When orthorhombic NbMoTe₄ in Amm2 (under uniaxial strain of +0.8% in the [100] direction) is calculated with HSE06, the density of states N(E) averaged over approximately EF ± 0.2 eV is 0.373 states/eV per atom. We ran rVV10 on triclinic C₁₂H₁₀CuN₁₂ in P1̄ (under biaxial strain of +1.5% in the (001) plane, other dimensions fixed) (remark: doubtful) and found that its hole effective mass (harmonic mean over directions) is 3.792 mₑ.